DFT results

EtCp adsorbed on Ir(211) by rev-vdW-DF2 => minimum adsorbate–surface C–Ir distance 2.16 Å, longest carbon-carbon bond length in the adsorbate 1.53 Å
CHCNC adsorbate on the Al/Ir-terminated IrAl(110) facet by rev-vdW-DF2 => minimum adsorbate–surface C–Ir distance 1.90 Å, minimum adsorbate–surface C–Al distance 2.18 Å, r_max(C–N), adsorbate-internal bonds 1.48 Å, length of the C–C bond in the adsorbed state 1.38 Å, length of the C–H bond in the adsorbed state 1.10 Å
cyclo[CH2CH2CH2CHCH2CH2CHCH]* on Si-terminated IrSi(011) (lattice axes b < a < c) by rev-vdW-DF2 => minimum adsorbate–surface C–Ir distance 2.23 Å, minimum adsorbate–surface C–Si distance 1.90 Å, longest carbon-carbon bond length in the adsorbate 1.55 Å